Computed values

Ni5 Pd1 S4 (space group No. 5), (2 1 0) slab, non-spin-polarized by r2SCAN meta-GGA => surface energy 0.90 J/m²
Ca1 Os6 Pt2 Sb24 Sr1 (space group No. 148), (4-1-32) slab by r2SCAN meta-GGA (remark: may be polar) => surface energy 1.09 J/m²